Computed values

When TaIr2Zn (Fm-3m, No. 225) is calculated with GGA-PBE, the ρ is 17.08 g cm⁻³, the formation energy with respect to competing phases is 89 meV atom⁻¹, the cohesion energy is 6.40 eV per atom and the N(E_F) is 1.14 per eV per atom.

When Zr2N2S (P6_3/mmc, No. 194) is calculated with r²SCAN, the ρ is 5.52 g cm⁻³, the formation energy with respect to competing phases is -181 meV atom⁻¹ and the cohesion energy is 6.77 eV per atom.

When LiMnGeF7 (P-3, No. 147) is calculated with r2SCAN+rVV10, the ρ is 4.03 g cm⁻³, the formation energy with respect to competing phases is 23 meV atom⁻¹ and the cohesion energy is 4.43 eV per atom.

We ran r²SCAN on MgAg5 (P-62m, No. 189) and found that its ρ is 8.96 g cm⁻³, its formation energy with respect to competing phases is 7 meV atom⁻¹, its cohesion energy is 2.76 eV per atom and its N(E_F) is 0.27 per eV per atom.

We ran r²SCAN on Ce3Tl (Pm-3m, No. 221) and found that its ρ is 8.79 g cm⁻³, its formation energy with respect to competing phases is -19 meV atom⁻¹ and its cohesion energy is 3.77 eV per atom.

We ran r2SCAN+U on Li3Mn2(PO4)3 (Cc) and found that its ρ is 3.20 g cm⁻³ and its formation energy with respect to competing phases is 31 meV atom⁻¹.

When Na2Ta3Se9 (Amm2) is calculated with r²SCAN, the ρ is 6.10 g cm⁻³, the cohesion energy is 4.40 eV per atom and the N(E_F) is 0.18 per eV per atom.

When Sr2FeAsO6 (Fm-3m) is calculated with r²SCAN, the ρ is 5.86 g cm⁻³, the formation energy with respect to competing phases is 75 meV atom⁻¹ and the cohesion energy is 5.13 eV per atom.

When V3B4 (Immm) is calculated with GGA-PBE, the ρ is 5.45 g cm⁻³, the formation energy with respect to competing phases is -4 meV atom⁻¹, the cohesion energy is 6.71 eV per atom and the N(E_F) is 0.42 per eV per atom. When it is measured, the density is 5.35 g/cm³ (Cr3B4 type).

We ran r²SCAN on LaMn2Ni3 (P6/mmm) and found that its ρ is 7.43 g cm⁻³, its formation energy with respect to competing phases is 44 meV atom⁻¹, its cohesion energy is 4.30 eV per atom and its N(E_F) is 0.57 per eV per atom.

We ran r²SCAN on LaPtSb (F-43m, No. 216) and found that its ρ is 9.47 g cm⁻³, its formation energy with respect to competing phases is 43 meV atom⁻¹ and its cohesion energy is 5.35 eV per atom.

We ran r²SCAN on LiMgH3 (R-3, No. 148) and found that its ρ is 1.19 g cm⁻³, its formation energy with respect to competing phases is 19 meV atom⁻¹ and its cohesion energy is 2.39 eV per atom.

When BaRuO4 (Cc, No. 9) is calculated with r²SCAN, the ρ is 5.07 g cm⁻³, the formation energy with respect to competing phases is 45 meV atom⁻¹ and the cohesion energy is 5.05 eV per atom.

When LiBe2CrO4 (P3m1, No. 156) is calculated with r2SCAN+U, the ρ is 3.62 g cm⁻³.

When Hf2SnO6 (P4_2/mnm, No. 136) is calculated with r²SCAN, the ρ is 8.48 g cm⁻³, the formation energy with respect to competing phases is 48 meV atom⁻¹ and the cohesion energy is 6.78 eV per atom.

We ran GGA-PBE on Al2HfO5 (Cmcm, No. 63) and found that its ρ is 5.70 g cm⁻³, its formation energy with respect to competing phases is 66 meV atom⁻¹ and its cohesion energy is 6.71 eV per atom.

We ran GGA-PBE on BaNdCr2O6 (P4/mmm) and found that its ρ is 6.77 g cm⁻³, its formation energy with respect to competing phases is 45 meV atom⁻¹ and its N(E_F) is 0.42 per eV per atom.

When Sm2Zn7Sb7 (R3m, No. 160) is calculated with r²SCAN, the ρ is 6.22 g cm⁻³, the formation energy with respect to competing phases is 42 meV atom⁻¹ and the N(E_F) is 0.16 per eV per atom.

When Th2Be (I4/mcm, No. 140) is calculated with r²SCAN, the ρ is 10.52 g cm⁻³, the cohesion energy is 5.14 eV per atom and the N(E_F) is 0.85 per eV per atom.

We ran r²SCAN on U2PtSi3 (Pmm2) and found that its ρ is 10.65 g cm⁻³, its formation energy with respect to competing phases is 14 meV atom⁻¹, its cohesion energy is 5.81 eV per atom and its N(E_F) is 0.62 per eV per atom.

We ran r2SCAN+rVV10 on Li4I3Br (I-42m, No. 121) and found that its ρ is 3.35 g cm⁻³, its formation energy with respect to competing phases is 10 meV atom⁻¹ and its cohesion energy is 2.98 eV per atom.

We ran r²SCAN on antiperovskite Mn3HgN and found that its ρ is 9.14 g cm⁻³, its formation energy with respect to competing phases is -28 meV atom⁻¹, its cohesion energy is 3.32 eV per atom and its N(E_F) is 0.52 per eV per atom.

We ran r2SCAN+U on Na2CuNiO4 (P2/m, No. 10) and found that its ρ is 4.63 g cm⁻³.

When CrTh2N3 (Immm, No. 71) is calculated with r²SCAN, the ρ is 10.55 g cm⁻³, the formation energy with respect to competing phases is -83 meV atom⁻¹, the cohesion energy is 6.57 eV per atom and the N(E_F) is 0.12 per eV per atom. In the lab, CrTh2N3 (Immm) shows a density of 10.623 g/cm³ (U2CrN3 type, X-ray density).

We ran r2SCAN+U on CoAsO4 (I41md) and found that its ρ is 6.12 g cm⁻³.

We ran r²SCAN on YbBrF (P4/nmm, No. 129) and found that its ρ is 7.32 g cm⁻³, its formation energy with respect to competing phases is -41 meV atom⁻¹ and its cohesion energy is 4.56 eV per atom.

We ran r²SCAN on LuTiO3 (R3c, No. 161) and found that its ρ is 7.58 g cm⁻³, its formation energy with respect to competing phases is 70 meV atom⁻¹ and its cohesion energy is 6.96 eV per atom.

We ran r2SCAN+U on Li2MnSiO4 (Pc, No. 7) and found that its ρ is 3.14 g cm⁻³ and its formation energy with respect to competing phases is 7 meV atom⁻¹.

When LiNi2O4 (Imma) is calculated with r²SCAN, the ρ is 4.85 g cm⁻³, the formation energy with respect to competing phases is -44 meV atom⁻¹ and the cohesion energy is 4.52 eV per atom.

We ran r2SCAN+D4 on BOF (P3m1, No. 156) and found that its ρ is 3.16 g cm⁻³.

We ran r²SCAN on ilmenite-type MgGeO3 (R-3, No. 148) and found that its ρ is 4.96 g cm⁻³, its formation energy with respect to competing phases is 9 meV atom⁻¹ and its cohesion energy is 5.16 eV per atom. When MgGeO3 (R-3) is measured, the density is 4.97 g/cm³ (ilmenite).

We ran r2SCAN+U on CuCoP2O7 (P1, No. 1) and found that its ρ is 4.08 g cm⁻³.